Simulation summary

DFT (r2SCAN) run on diamond cubic Si, substitutional Ni dopant (Ni_Si), ground-state configuration in each charge state (remark: the spin is unsure) finished: P_min (q = 0), lowest principal value of the elastic dipole tensor P_ij (P > 0 for expansion) = -9.8 eV, intermediate principal elastic dipole component, charge 0 (sign convention: positive = expansive) = -9.4 eV, largest principal value of the elastic dipole tensor in charge state 0 (positive for lattice expansion) = 4.5 eV